| Compound | System | Theory | Remark | Result |
|---|---|---|---|---|
| reaction MeCpH* → (MeCp)* + H* on Si-terminated ZrSi2(021) (axes c < a < b) | MeCpH: 1-methylcyclopentadiene | rev-vdW-DF2 | this method missed its lab check | activation energy (E_a) relative to the adsorbed reactant state 0.77 eV; TS energy vs. gas-phase reactant -0.73 eV |
| reaction Rh(acac)(cod)* → Rh(CH3C(O)CHC(CH2)O)(cod)* + H* on Rh(100) | acac: acetylacetonate, cod: 1,5-cyclooctadiene | rev-vdW-DF2 | this method missed its lab check | activation energy (E_a) relative to the adsorbed reactant state 0.57 eV; TS energy vs. gas-phase reactant -2.70 eV |
| reaction Ru(C2H5)Cp(CO)2* → Ru(cyclo[CCHCHCHCH])(C2H5)(CO)2* + H* on Ru(10-15) precovered with 1.8 (Cp) per nm² | 1.69 nm² cell | rev-vdW-DF2 | this method missed its lab check on clean surfaces' barriers | activation energy (E_a) relative to the adsorbed reactant state 0.21 eV; TS energy vs. gas-phase reactant -2.93 eV |
| the reaction Al(CH3)3* → Al(CH3)2* + CH3* on Mo(110) precovered with 5.3 Cl per nm² | 1.12 nm² cell | rev-vdW-DF2 | this method missed its lab check on clean surfaces' barriers; an adsorbed state may be short-lived; the layer rearranges into a higher form than its reference, and a lower one may exist | activation energy (E_a) relative to the adsorbed reactant state 0.18 eV |
| the reaction Mo(Cp)* → Mo(cyclo[CCHCHCHCH])* + H* on Mo/Si-terminated tetragonal MoSi2(110) | - | RPBE//rev-vdW-DF2 | - | activation energy (E_a) relative to the adsorbed reactant state 1.07 eV |
| elementary reaction SiH3CH3* → SiH2CH3* + H* on the Si-terminated (111) surface of C54-phase TiSi2 at a preadsorbed Cl coverage of 10.3 nm⁻² | 1.36 nm² cell | r²SCAN+rVV10//rev-vdW-DF2 | the same calculation in rev-vdW-DF2 missed its lab check on clean surfaces' barriers; the surface itself rearranges; the layer rearranges into a lower form than its reference; the layer has a lower arrangement that the search missed; the barrier may be too high, as the path starts above the reactants' lowest state; counts from the reactant's rearranged layer; the top may be too high, as its layer is in a higher form than the reactant's; may include a further rebuilding of the surface | activation energy (E_a) relative to the adsorbed reactant state 1.61 eV |
| SiH3Cl(ads) → SiH3(ads) + Cl(ads) on Si-terminated NiSi2(111) at an Cl precoverage of 9.5 nm⁻² | 1.15 nm² cell | RPBE//rev-vdW-DF2 | the surface itself rearranges; the layer rearranges into a higher form than its reference, and a lower one may exist; the reactant is unbound in this method, so this means little | activation energy (E_a) relative to the adsorbed reactant state 4.20 eV |
| the reaction SiHCl3* → SiCl3* + H* on Si-terminated tetragonal WSi2(112) precovered with 14.5 Si per nm² | 1.24 nm² cell | r²SCAN+rVV10//rev-vdW-DF2 | the same calculation in rev-vdW-DF2 missed its lab check on clean surfaces' barriers; an adsorbed state may be short-lived; the search may have missed a lower arrangement of the layer | activation energy (E_a) relative to the adsorbed reactant state 0.46 eV |
| reaction Ni(CH2CHCH2)(Cp)* → Ni(CH2CCH2)(Cp)* + H* on Ni-terminated δ-Ni2Si(100) (axes b < a < c) precovered with 22.9 Ni per nm² | 1.05 nm² cell | r²SCAN+rVV10//rev-vdW-DF2 | the same calculation in rev-vdW-DF2 missed its lab check on clean surfaces' barriers; may include the slab's own magnetism; an adsorbate's ring lies on the surface, and has nearly left its metal; an adsorbed state may be short-lived; the program warned about an electronic state | activation energy (E_a) relative to the adsorbed reactant state 1.04 eV |
| elementary step CH3NC(CH2)NCH3* → CH3NC(CH2)NCH2* + H* on the Al/Cu-terminated θ-CuAl2(101) surface | - | optB88-vdW//rev-vdW-DF2 | the same calculation in rev-vdW-DF2 missed its lab check | activation energy (E_a) relative to the adsorbed reactant state 1.19 eV |
| AlFI3* → AlI3* + F* on the Al-terminated D0₂₃ ZrAl3(110) surface | - | rev-vdW-DF2 | this method missed its lab check; DFT didn't follow the whole path | activation energy (E_a) relative to the adsorbed reactant state 0.66 eV |
| reaction Ru(dmbd)* → Ru* + dmbd* on Al/Ru-terminated RuAl(110) | dmbd: 2,3-dimethylbutadiene | optB88-vdW//rev-vdW-DF2 | the same calculation in rev-vdW-DF2 missed its lab check; a much lower path may exist; DFT didn't follow the whole path | activation energy (E_a) relative to the adsorbed reactant state 1.23 eV |